a-InGaZnO<sub>4</sub> obtained at a quenching rate of 270 K ps⁻¹, O atom (neighbours Ga at 1.83 Å (which has 4 O), In at 2.20 Å (5 O), In at 2.26 Å (7 O), In at 2.41 Å (5 O); 3.68 Å from the defect) at an O vacancy holding one H (charge 0; as H on metal; the missing O was bonded to 1 In, 1 Ga and 2 Zn; nearest metals Zn at 1.7 Å, In at 2.1 Å, Ga at 2.3 Å, Zn at 2.4 Å and In at 3.4 Å); LAK on r2SCAN geometries (remark: a learned potential made the glass; it may ionize in a larger cell; this form is never the stable one in HSE06); net s spin on the atom (in its PAW sphere): 0.007 electrons; net p spin on the atom (in its PAW sphere): 0.050 electrons